## Sc4Sb2AsTe (P2/m), Ga substituting for Sc (next to 2 As, 3 Sb and 1 Te), 1 in 16
DFT-LDA results
remark: doubtful: it includes the strain energy of another functional's geometry
substitutional energy: 2.9 eV

## inverse trirutile WV$_2$O$_6$(001), 17.2-Å-thick slab
LDA+U results
remark: doubtful: it includes the strain energy of another functional's geometry
γ$_{surf}$: 2.0 J/m2

## In$_8$N$_3$P$_2$As$_3$ (No. 6), neutral vacant phosphorus site (Vac$_{\mathrm{P}}$) (site 2 of 2), periodic cell with 32 atoms
r2SCAN meta-GGA results
remark: doubtful: the moment doesn't fit the electron count, so bands are partly filled on this k-mesh
computed E$_{gap}$ (HOMO-LUMO): 0.000 eV

## Al$_7$P$_2$As$_5$ (No. 119), zinc at the aluminum position (Zn$_{\mathrm{Al}}$) (site 2 of 4), 1 out of 14
AM05 results
remark: doubtful: it includes the strain energy of another functional's geometry
substitutional energy: 1.5 eV